DFT results

Calculations on Hf3TiO8 [#71] with optB88-vdW yield a calculated minimum vertical band gap of 2.481 eV.
Calculations on InAl4BAs6 [#156] with HSE06 yield a calculated minimum vertical band gap of 0.234 eV.
With PBEsol, we obtain for BeSiP2 [#122] a calculated minimum vertical band gap of 1.017 eV.
With r2SCAN, we obtain for Cs6Te2SeS [#143] a calculated minimum vertical band gap of 2.024 eV.
Calculations on Ga7P5As2 [#160] with HSE06 yield a calculated minimum vertical band gap of 1.893 eV.
With HSE06, we obtain for half-Heusler ZrRhBi (biaxially strained by +2% in the (001) plane) a calculated minimum vertical band gap of 1.391 eV.
With N12, we obtain for InAl5PAs5 [#25] (at a pressure of 2 GPa) a calculated minimum vertical band gap of 1.379 eV.
Calculations on Hg3ZnTe4 [I-42m] with HSE06 yield a calculated minimum vertical band gap of 0.408 eV and a hole conductivity effective mass (directional harmonic mean) of 0.081 m_e.
With DSH, we obtain for Ga3BP4 [#115] (biaxially strained by +1.5% in the (001) plane) a calculated minimum vertical band gap of 1.506 eV.
With CAM-B3LYP+SOC, we obtain for InTaF6 [#166] a calculated minimum vertical band gap of 7.911 eV.
Calculations on Cs2K2Mg4SbAs3 [#107] (+1.5% biaxial strain in (001), no Poisson relaxation) with mBJ yield a calculated minimum vertical band gap of 2.152 eV.
With sX-LDA, we obtain for LaYO3 [P3m1] (-2.25% biaxial strain in the (0001) plane, other dimensions held) a calculated minimum vertical band gap of 5.808 eV.